Computed values

We ran DFT (PBE) on Ce2Sn9As9 in R-3m and found that its density is 6.41 g/cm³, its energy above competing phases is 42 meV/atom, its cohesive energy is 3.51 eV/atom and its states at Fermi level is 0.93 per eV per atom.
When Mn2ScNbO6 in R3 is calculated with r2SCAN+U, the density is 4.92 g/cm³.
When HfMoP in P-62m is calculated with DFT (r2SCAN), the density is 10.83 g/cm³, the energy above competing phases is -76 meV/atom, the cohesive energy is 6.16 eV/atom and the states at Fermi level is 0.33 per eV per atom.
When RbBO2 in Cmc21 is calculated with r2SCAN+rVV10, the density is 3.41 g/cm³, the energy above competing phases is 47 meV/atom and the cohesive energy is 5.64 eV/atom.
When WF3 in R-3c is calculated with r2SCAN+U, the density is 7.01 g/cm³.
We ran DFT (r2SCAN) on T′-La2PdO4 and found that its density is 7.16 g/cm³, its energy above competing phases is 41 meV/atom and its cohesive energy is 6.14 eV/atom. Experimentally, La2PdO4 (I4/mmm) has a density of 7.177 g/cm³ (powder, X-ray).
We ran DFT (PBE) on Sc4Rh7Ge6 in Im-3m and found that its density is 8.12 g/cm³, its energy above competing phases is -64 meV/atom, its cohesive energy is 5.57 eV/atom and its states at Fermi level is 0.49 per eV per atom. In the lab, it shows a density of 8.269 g/cm³ (U4Re7Si6 type, 293 K).
We ran DFT (r2SCAN) on K2TlFe3O6 in C2 and found that its density is 4.72 g/cm³ and its cohesive energy is 4.49 eV/atom.
When NiAsP in Pmn21 is calculated with DFT (PBE), the density is 5.96 g/cm³, the energy above competing phases is 19 meV/atom, the cohesive energy is 4.05 eV/atom and the states at Fermi level is 0.39 per eV per atom.
We ran DFT (PBE) on YCrO4 in I41/amd and found that its density is 4.22 g/cm³, its energy above competing phases is -42 meV/atom, its cohesive energy is 6.11 eV/atom and its states at Fermi level is 0.76 per eV per atom.
When FeSb2 in I4/mcm is calculated with DFT (r2SCAN), the density is 8.08 g/cm³, the energy above competing phases is 247 meV/atom, the cohesive energy is 3.00 eV/atom and the states at Fermi level is 0.44 per eV per atom. In the lab, FeSb2 (marcasite, Pnnm) shows a density of 8.27 g/cm³ (from X-ray cell).
When CsNiPO4 in Pna21 is calculated with r2SCAN+U, the density is 4.16 g/cm³ and the energy above competing phases is 25 meV/atom.